Simulation summary

Sr₃AsP (P2₁/c) | r²SCAN+rVV10 | single-crystal elastic constant C11 88.2 GPa | single-crystal elastic constant C12 25.0 GPa | single-crystal elastic constant C13 22.9 GPa | single-crystal elastic constant C22 66.6 GPa | single-crystal elastic constant C23 17.1 GPa | single-crystal elastic constant C33 60.5 GPa